## AuBe5-type LuCu5, +2% biaxial strain in (001), no Poisson relaxation
PBE results
electronic density of states near the Fermi level (within about 0.2 eV): 0.552 states/eV per atom